Simulation summary

| crystal | symmetry | method | result |
|---|---|---|---|
| Zr2Cu3Al | P63/mmc | DFT (r2SCAN) | reflectance at 450 nm 56 %; reflectance at 550 nm 56 %; reflectance at 633 nm 60 %; reflectance at 650 nm 60 % |
| Al$_{14}$Ta | P4$_2$/mnm | DFT (r2SCAN) | mean Bader atomic volume of tantalum 24.5 Å^3; mean Bader atomic volume of aluminum 15.7 Å^3 |